Simulation summary

r2SCAN run on ScFe₂In intermetallic in Pmma finished: states at the Fermi level = 0.62 per eV per atom